Calculated properties

Within r2SCAN meta-GGA, IrO$_{6}$PuSr (space group P-31c) is found to have a formation energy of -2.2 eV/atom. Within r2SCAN meta-GGA, ordered Nb$_{2}$Ga$_{0.5}$Al$_{0.5}$C (space group P-6m2) is found to have a formation energy of -0.6 eV/atom. Within r²SCAN+rVV10, C$_{14}$H$_{8}$ClCuN$_{5}$O$_{4}$ (space group Cc) is found to have a formation energy of 0.0 eV/atom. Within r2SCAN meta-GGA, Na$_{2}$NpS$_{4}$Tl (space group P2/m) is found to have a formation energy of -1.3 eV/atom. In$_{2}$MgRh$_{3}$ (space group P4/mmm) was studied in r2SCAN meta-GGA, where its formation energy equals -0.6 eV/atom. Br$_{4}$INi (space group C2/c) was studied in r²SCAN+U+rVV10, where its formation energy equals -0.2 eV/atom. F$_{6}$Na$_{2}$NiZn (space group P2$_{1}$/c) was studied in r²SCAN+U, where its formation energy equals -2.7 eV/atom. C$_{7}$H$_{8}$Cl$_{3}$N (space group P2$_{1}$/c) was studied in r²SCAN+rVV10, where its formation energy equals -0.2 eV/atom. MoPt2-type CrNi$_{2}$ (space group Immm) was studied in r2SCAN meta-GGA, where its formation energy equals 0.0 eV/atom. AcBiOSe$_{2}$ (space group P4/nmm) was studied in r²SCAN+rVV10, where its formation energy equals -1.9 eV/atom. ordered Ba$_{0.5}$Sr$_{0.5}$AlSi (space group P-3m1) was studied in r2SCAN meta-GGA, where its formation energy equals -0.5 eV/atom. Within r2SCAN meta-GGA, Ag$_{2}$Ba$_{6}$PdRh (space group P2$_{1}$/c) is found to have a formation energy of -0.3 eV/atom.